{"compound": "a single Ga adatom on monolayer WSe2", "method": "transition-state theory on r2SCAN+rVV10", "remark": "this method missed its lab check on barriers; only a scale, as the barrier is under 3 kT", "k_hop per path along the easiest direction (T = 250 °C) [s⁻¹]": 8.2e+10, "k_hop per path along the easiest direction (T = 400 °C) [s⁻¹]": 1.6e+11}
{"compound": "F adatom on bare InP(110)", "method": "transition-state theory on r2SCAN+rVV10", "remark": "this method missed its lab check on barriers; the search for paths was incomplete; a saddle lies slightly off the traced path; a lower route may have been missed; the prefactor is assumed, and may be tenfold off", "k_hop per path along the easiest direction (T = 25 °C) [s⁻¹]": 1.1e+07, "k_hop per path along the easiest direction (T = 100 °C) [s⁻¹]": 1.4e+08, "k_hop per path along the easiest direction (T = 250 °C) [s⁻¹]": 2.4e+09, "k_hop per path along the easiest direction (T = 400 °C) [s⁻¹]": 1.2e+10}
{"compound": "osmium adatom on molybdenum (110)", "method": "transition-state theory on r2SCAN+rVV10", "remark": "this method missed its lab check on barriers", "k_hop per path along the easiest direction (T = 25 °C) [s⁻¹]": 0.0061, "k_hop per path along the easiest direction (T = 100 °C) [s⁻¹]": 4.6, "k_hop per path along the easiest direction (T = 250 °C) [s⁻¹]": 8900, "k_hop per path along the easiest direction (T = 400 °C) [s⁻¹]": 590000}
{"compound": "isolated O adatom on a 1T-PtSe₂ monolayer", "method": "transition-state theory on HSE06//r2SCAN+rVV10", "remark": "the same calculation in r2SCAN+rVV10 missed its lab check on barriers; the prefactor is assumed, and may be tenfold off", "k_hop per path along the easiest direction (T = 25 °C) [s⁻¹]": 5.5e-11, "k_hop per path along the easiest direction (T = 100 °C) [s⁻¹]": 2.9e-06, "k_hop per path along the easiest direction (T = 250 °C) [s⁻¹]": 0.79, "k_hop per path along the easiest direction (T = 400 °C) [s⁻¹]": 860}
{"compound": "tin adatom on iron (100)", "method": "transition-state theory on RPBE", "remark": "the same calculation in r2SCAN+rVV10 missed its lab check on barriers", "k_hop per path along the easiest direction (T = 25 °C) [s⁻¹]": 15, "k_hop per path along the easiest direction (T = 100 °C) [s⁻¹]": 2700, "k_hop per path along the easiest direction (T = 250 °C) [s⁻¹]": 1e+06, "k_hop per path along the easiest direction (T = 400 °C) [s⁻¹]": 2.7e+07}
{"compound": "a single Cr adatom on monolayer 1T-ZrS2", "method": "transition-state theory on PBEsol with r2SCAN+rVV10's prefactor", "remark": "the same calculation in r2SCAN+rVV10 missed its lab check on barriers; a closer site of lower spin may have been missed", "k_hop per path along the easiest direction (T = 25 °C) [s⁻¹]": 0.0025, "k_hop per path along the easiest direction (T = 100 °C) [s⁻¹]": 3.0, "k_hop per path along the easiest direction (T = 250 °C) [s⁻¹]": 9500, "k_hop per path along the easiest direction (T = 400 °C) [s⁻¹]": 830000}
{"compound": "a single Ge adatom on Ta(110)", "method": "transition-state theory on RPBE with r2SCAN+rVV10's prefactor", "remark": "the same calculation in r2SCAN+rVV10 missed its lab check on barriers", "k_hop per path along the easiest direction (T = 25 °C) [s⁻¹]": 1200, "k_hop per path along the easiest direction (T = 100 °C) [s⁻¹]": 100000, "k_hop per path along the easiest direction (T = 250 °C) [s⁻¹]": 1.5e+07, "k_hop per path along the easiest direction (T = 400 °C) [s⁻¹]": 2.5e+08}
{"compound": "sulfur adatom on iridium (111)", "method": "transition-state theory on PBEsol with r2SCAN+rVV10's prefactor", "remark": "the same calculation in r2SCAN+rVV10 missed its lab check on barriers", "k_hop per path along the easiest direction (T = 25 °C) [s⁻¹]": 19, "k_hop per path along the easiest direction (T = 100 °C) [s⁻¹]": 4000, "k_hop per path along the easiest direction (T = 250 °C) [s⁻¹]": 1.8e+06, "k_hop per path along the easiest direction (T = 400 °C) [s⁻¹]": 5.3e+07}
{"compound": "single In adatom on bare Ti-terminated TiN(111)", "method": "transition-state theory on RPBE with rev-vdW-DF2's prefactor", "remark": "the same calculation in r2SCAN+rVV10 missed its lab check on barriers; the program warned about an electronic state; the slab's magnetism may be an artefact; only a scale, as the barrier is under 3 kT", "k_hop per path along the easiest direction (T = 25 °C) [s⁻¹]": 9.8e+10, "k_hop per path along the easiest direction (T = 100 °C) [s⁻¹]": 1.7e+11, "k_hop per path along the easiest direction (T = 250 °C) [s⁻¹]": 3.3e+11, "k_hop per path along the easiest direction (T = 400 °C) [s⁻¹]": 4.7e+11}
{"compound": "isolated Co adatom on a pseudomorphic Re monolayer on Ru(0001)", "method": "transition-state theory on PBEsol with r2SCAN+rVV10's prefactor", "remark": "not checked against measurements; the added element's arrangement is assumed", "k_hop per path along the easiest direction (T = 25 °C) [s⁻¹]": 5e+06, "k_hop per path along the easiest direction (T = 100 °C) [s⁻¹]": 7.1e+07, "k_hop per path along the easiest direction (T = 250 °C) [s⁻¹]": 1.5e+09, "k_hop per path along the easiest direction (T = 400 °C) [s⁻¹]": 7.9e+09}
{"compound": "single Si adatom on one-layer MoTe₂", "method": "transition-state theory on PBEsol with r2SCAN+rVV10's prefactor", "remark": "the same calculation in r2SCAN+rVV10 missed its lab check on barriers; assumes that the spin changes freely along the path; functionals disagree on its spin; only a scale, as the barrier is under 3 kT", "k_hop per path along the easiest direction (T = 250 °C) [s⁻¹]": 5.7e+10, "k_hop per path along the easiest direction (T = 400 °C) [s⁻¹]": 9.8e+10}
{"compound": "one chromium atom adsorbed on the bare (001) face of β-phase Mo₂N", "method": "transition-state theory on r2SCAN+rVV10 with rev-vdW-DF2's prefactor", "remark": "this method missed its lab check on barriers; the slab's magnetism may be an artefact", "k_hop per path along the easiest direction (T = 25 °C) [s⁻¹]": 91000, "k_hop per path along the easiest direction (T = 100 °C) [s⁻¹]": 2.9e+06, "k_hop per path along the easiest direction (T = 250 °C) [s⁻¹]": 1.4e+08, "k_hop per path along the easiest direction (T = 400 °C) [s⁻¹]": 1.3e+09}